Computed values

low-density amorphous InGaZnO₄ (5.53 g/cm³), In atom (bonded to 5 O; 2.59 Å from the defect) at interstitial H (charge -1; as a hydroxyl; nearest metals In at 2.6 Å, Ga at 2.6 Å, Ga at 3.1 Å, In at 3.3 Å and Ga at 3.4 Å) / HSE06 on r²SCAN geometries (remark: such values missed their lab check, which had only other elements; a learned potential made the glass; metals trap two of the electrons, and in HSE06 such forms are almost never as stable as charge +1) / nuclear quadrupole interaction constant C_Q(¹¹⁵In): -292 MHz